compound  case  theory  remark  result
solid Fe(C6H6O)(CO)3 (C6H6O has SMILES C=c1ccoc1=C)  molecular solid crystallizing in P2/c, primitive cell containing 4 formula units  r2SCAN-D4//rev-vdW-DF2  the same calculation in rev-vdW-DF2 missed its lab check on differences between like compounds  static sublimation energy (no vibrations) 76.2 kJ/mol; sublimation enthalpy at 298 K 70.8 kJ/mol; D4 dispersion part of the static sublimation energy 44.8 kJ/mol
solid Ga(C13H25N2)(Me)2 (C13H25N2 has SMILES CC(=CC(C)=NC(C)(C)C)[N-]C(C)(C)C)  molecular crystal, space group Fdd2, 2 formula units per primitive cell, hypothetical packing copied from the Al analogue  r2SCAN+rVV10//rev-vdW-DF2  the same calculation in rev-vdW-DF2 missed its lab check on differences between like compounds  static sublimation energy (no vibrations) 116.3 kJ/mol; sublimation enthalpy at 298 K (estimated as the static energy minus 2RT) 111.3 kJ/mol